First-principles data

At the DFT-r2SCAN level, polar orthorhombic (Pca21) Hf0.5Zr0.5O2 with La on 18.8% of the cation sites and compensating vacancies on 4.69% of the O sites (stress-free, one quasi-random Hf13Zr13La6O61 cell, single domain, axis 1 the long one and 3 along the polarization as counted from fluorite) (remark: not checked against measurements; the polar phase is strongly distorted) shows a piezoelectric coefficient e31 of -1.16 C/m2, a piezoelectric coefficient e32 of -0.66 C/m2, a piezoelectric coefficient e15 of -0.02 C/m2 and a piezoelectric coefficient e24 of 0.60 C/m2.

At the r²SCAN+rVV10 level, polar o-Hf0.5Zr0.5O2 with 6.25% of the cations replaced by Si (coherently strained (001) film, -3% biaxial, disorder represented by one Hf15Zr15Si2O64 quasirandom cell, single ferroelectric domain, 1-axis long, 3-axis parallel to the fluorite-referenced polarization) (remark: not checked against measurements) shows a piezoelectric coefficient e31 of -0.67 C/m2, a piezoelectric coefficient e32 of -1.71 C/m2, a piezoelectric coefficient e15 of 0.05 C/m2 and a piezoelectric coefficient e24 of 0.85 C/m2.

At the r²SCAN+rVV10 level, wurtzite AlN with Sc on 33.3% of the cation sites ((0001) film at +3% biaxial strain, one quasi-random Al32Sc16N48 cell, single domain) (remark: not checked against measurements) shows a piezoelectric coefficient e31 of -0.72 C/m2, a piezoelectric coefficient e15 of -0.06 C/m2 and a piezoelectric modulus e31,f of a laterally clamped film of -4.23 C/m2.

According to DFT (LDA), Y-substituted polar orthorhombic HfO2 with Y on 6.25% of cation sites and 1.56% of the O sites vacant to compensate it (coherently strained (111) film, +3% biaxial, disorder represented by one Hf30Y2O63 quasirandom cell, single ferroelectric domain, 1-axis long, 3-axis parallel to the fluorite-referenced polarization) (remark: not checked against measurements) has a piezoelectric coefficient e31 of -2.60 C/m2, a piezoelectric coefficient e32 of -1.95 C/m2, a piezoelectric coefficient e15 of -0.40 C/m2 and a piezoelectric coefficient e24 of 0.78 C/m2.